Simulation summary

gaseous Si(SiH3)3, name: tris(silyl)silicon
functional: B2GP-PLYP-D3(BJ)//ωB97X-D3(BJ)
adiabatic ionization energy: 7.18 eV

the gas-phase dissociative electron attachment e⁻ + SbCl3(OH2) → SbCl2(OH2) + Cl⁻
functional: CCSD(T)//ωB97X-D3(BJ)
remark: not checked against measurements
thermochemical threshold energy at 0 K: -0.11 eV

alpha-quartz SiO2 [P3221], Cu on Si's site, in its lowest form at each charge
functional: HSE06
remark: the supercell may bias an open shell's anisotropy; not checked against measurements
lowest principal value of the elastic dipole (positive if it expands the crystal) (charge -1, Fermi level at the valence band top): -0.9 eV
middle principal value of the elastic dipole (positive if it expands the crystal) (charge -1, Fermi level at the valence band top): 0.3 eV
highest principal value of the elastic dipole (positive if it expands the crystal) (charge -1, Fermi level at the valence band top): 4.8 eV

the gas-phase dissociative electron attachment e⁻ + Sr(allyl)2 → Sr(allyl) + allyl⁻
functional: PBE0-D3(BJ)//ωB97X-D3(BJ)
remark: not checked against measurements
thermochemical threshold energy at 0 K: 1.91 eV

gas-phase reaction MoO2(Me-amd)2 + H2 → MoO2H(Me-amd) + HMe-amd, Me-amd: N,N'-dimethylacetamidinato
functional: transition-state theory on CCSD(T)//PBE0-D3(BJ)
remark: not checked against measurements
log10 of the rate per molecule in s⁻¹ under 100 Pa of the co-reactant (200 °C): -9.9
log10 of the rate per molecule in s⁻¹ under 100 Pa of the co-reactant (300 °C): -7.6
log10 of the rate per molecule in s⁻¹ under 100 Pa of the co-reactant (400 °C): -6.0

CH3C(CH2)CH2/NiAl(110) with mixed Al/Ni termination
functional: r2SCAN+rVV10//rev-vdW-DF2
remark: the same calculation in rev-vdW-DF2 missed its lab check
formation energy (against CH4(g) and H2(g)): 3.78 eV

the product complex of the gas-phase ligand exchange WF6 + AlH3 → WHF5 + AlH2F, singlet
functional: ωB97X-D3(BJ)
F-Al Mayer bond order (additional bond between the two reactants): 0.70
total Hirshfeld charge on the first reactant's atoms: -0.34 e

O-site Cl in amorphous In-Ga mixed oxide ([In]:[Ga] = 1:2), charge -1, as a chloride ion, with two electrons trapped near it, with Cl bonded to Ga at 2.19 Å, In at 2.93 Å, In at 2.96 Å
functional: r²SCAN
remark: a learned potential made the glass
highest harmonic wavenumber of the defect's atoms, with the host held: 325 cm-1
Bader charge of that Cl: -0.62 e

monoclinic (P21/c) HfO2 with Ti on 12.5% of the cation sites, clamped to the polar phase's (111) plane at 0% biaxial strain, in its own lowest orientation, one quasi-random Hf28Ti4O64 cell
functional: r2SCAN+rVV10
remark: the monoclinic phase is strongly distorted
volume per cation site: 34.30 Å³
mean in-plane stress (positive if tensile): 1.7 GPa

m-HfO2, H_O, H relaxed away from the three-coordinate oxygen site, -1 charge state, 1×10²⁰ defects per cm³, electron–phonon scattering not included
functional: r2SCAN + T-matrix and Boltzmann transport
remark: this method missed its lab check on dopants that give free carriers; the defect's scattering is probably a little low; the change in the bonds probably reaches beyond the atoms calculated; the host's anharmonic force constants fit less well than usual
mean phonon-defect scattering rate (1.5 THz): 9.5 ns⁻¹
mean phonon-defect scattering rate (2 THz): 60 ns⁻¹
mean phonon-defect scattering rate (3 THz): 85 ns⁻¹
mean phonon-defect scattering rate (4 THz): 71 ns⁻¹
mean phonon-defect scattering rate (6 THz): 73 ns⁻¹
mean phonon-defect scattering rate (8 THz): 89 ns⁻¹

the reaction Ti(CH3NCH2)(N(CH3)2)* → Ti(N(CH3)2)* + CH3NCH2* on N/Ti-terminated TiN(100)
functional: rev-vdW-DF2
remark: this method puts whole depositions too far uphill
reaction energy (each species adsorbed separately): 2.12 eV

baddeleyite (ZrO2), Hg_Zr, total spin moment of 1 μB in the +1 charge state and 0 μB in the 0 charge state, with a metastable structure in the +1 charge state
functional: r²SCAN
remark: from an extrapolated curve; such values missed their lab check
relaxation energy (charge +1, from the geometry of charge 0): 0.71 eV
Huang Rhys factor (charge +1, from the geometry of charge 0): 20